DFT results

RPBE//r2SCAN+rVV10 gives the reaction AlCl3(g) → AlCl2* + Cl* (dissociative adsorption) at the two atoms of one dimer (bare Si and bare Si) on Si(001) 2x1 (rest of the surface covered with Cl) (lateral cell size 2.36 nm²) (remark: r2SCAN+rVV10 missed its lab check on barriers) a transition-state energy above the adsorbed reactants of 0.05 eV, a saddle-point energy relative to the reactant asymptote of -0.77 eV and a reverse barrier of 0.11 eV. r2SCAN+rVV10 predicts that the reaction PH3(g) → PH2* + H* (dissociative adsorption) at the two atoms of one dimer (bare Si and bare Si) on clean Si<sub>0.5</sub>Ge<sub>0.5</sub>(001)-(2×1) strained to Si (−2.0%) (lateral cell area of 2.36 nm²) (remark: this method missed its lab check on barriers; one random arrangement of the alloy) has a transition-state energy relative to the adsorbed state of 0.88 eV, a ΔE<sub>TS</sub> with reactants at infinite separation as reference of -0.50 eV and a reverse barrier of 1.80 eV.